DFT results

Formula  Symmetry  Case  Theory  Remark  Result
Y3Cu2Ga7  C2/m, #12  -  r2SCAN  -  electronic density of states near the Fermi level (within about 0.4 eV) 0.296 states/eV per atom
SrAu2Ag2  I4/mmm  Pb substituting for Ag, 1 in 10  r2SCAN+SOC  doubtful: it includes the strain energy of another functional's geometry  energy of substitution 0.07 eV
CrPd14Ag  P4/mmm, #123  point defect V_Pd⁰ (site 1 of 5), 32-atom supercell  PBEsol  -  mean radial shift ⟨Δr⟩ of the defect's first neighbours (negative if inward) -0.042 Å; maximum host-atom displacement 0.043 Å
CeCu2Si2  I4/mmm, #139  (100) slab, film 8.1 angstroms in thickness  r2SCAN+D3(BJ)+SOC  doubtful: it includes the strain energy of another functional's geometry  surface energy γ 2.08 J/m^2
La2Co3PtAs4  P-4m2, #115  point defect Co_As⁰ (site 2 of 3), 30-atom supercell  PBEsol+DMFT  -  maximum long-time d-shell magnetic moment in the paramagnetic phase 1.368 μB; maximum instantaneous local moment of a d shell 1.746 μB
TaVSi  P4/nmm, #129  (100) slab, film 5.3 angstroms in thickness  PBEsol+DMFT  -  computed electronic band gap 0.00 eV
CsCaMnCl6  C2, #5  (100) slab, film 13.8 angstroms in thickness  HSE06  -  net magnetic moment μ 0.44 Bohr magnetons per atom
Mo3RuCo2Si3  P3m1, #156  -  SOGGA  doubtful: it includes the strain energy of another functional's geometry  ΔHf -0.12 eV per atom
SrBe2N2  I4/mcm, #140  (100) slab, film 5.6 angstroms in thickness  r2SCAN  -  E_vac − E_VBM 4.30 eV
Hg2Zn3CdS2Se4  P1  -  HSE06  -  bulk modulus K 59 GPa
MgCdTa2Cu8  P-4m2, #115  -  PBEsol  -  electronic density of states near the Fermi level (within about 0.4 eV) 0.669 states/eV per atom; mixing enthalpy with respect to F-43m MgTaCu4 and F-43m CdTaCu4 -3.714 meV per atom
Pb3SSeTe  C2/m  (100) surface, 19.5 Å film  HSE06  -  computed electronic band gap 0.89 eV
La2Pd3Ga4Sn  P-4m2, #115  point defect La_Ga⁰ (site 3 of 3), 30-atom supercell  HSE06  -  electronic density of states near the Fermi level (within about 0.4 eV) 0.412 states/eV per atom
Ge3Si2  I4_1/amd, #141  (001) slab, hydrogen-terminated film, 13.9 Å thick  HSE06  -  slab thickness between the outermost non-H nuclei 12.52 Å; closest contact distance among atoms other than hydrogen 2.372 Å
Y2ZrAs3  I4/mmm, #139  (110) slab, film 5.6 angstroms in thickness  HSEsol  doubtful: it includes the strain energy of another functional's geometry  surface energy γ 0.79 J/m^2
Nb6Ni7 mu phase  -  (10-11) slab, film 8.2 angstroms in thickness  r2SCAN  -  workfunction 4.17 eV
InGaF6  R-3, #148  (11-20) slab, film 7.8 angstroms in thickness  r2SCAN+D3(BJ)-ATM  -  electron affinity (EA) 5.76 eV
RhCu5  Cmmm, #65  (100) slab, film 7.3 angstroms in thickness  HSE06  doubtful  electronic density of states near the Fermi level (within about 0.2 eV) 0.260 states/eV per atom
Ti6PtGe2  P-62m, #189  point defect V_Ti⁰ (13-fold site), 27-atom supercell, elemental reference states  PBEsol  -  formation energy E_f 3.15 eV
NiAgCu5  I4mm, #107  (100) slab, film 3.9 angstroms in thickness  PBEsol  -  computed electronic band gap 0.00 eV
CdZn2S2Se  R3m, #160  (11-20) slab, film 9.8 angstroms in thickness  HSE06  -  surface energy γ 0.26 J/m^2
PtAuGa2  P-3m1, #164  point defect H_i⁰, 36-atom supercell, elemental reference states  PBEsol  -  formation energy E_f 0.59 eV
CaBi2O6  P-31m, #162  -  HSE06  -  lattice parameter a 5.503 Å; unit-cell parameter c 5.043 Å; ρ 6.955 g/cm^3; mean nearest-neighbour (NN) spacing 2.131 Å; shortest interatomic distance d_min 2.094 Å
Mg2YNi  Cmcm, #63  (001) slab, film 12.3 angstroms in thickness  r2SCAN  -  surface energy γ 1.02 J/m^2